Calculated properties

orthorhombic RbC2N2I3 (Pmmn); DFT-PBEsol; mean atomic volume: 30.3 Å3/atom
rhombohedral Pb3Sn2S3Se2 (R-3m); DFT-PBEsol; mean atomic volume: 25.9 Å3/atom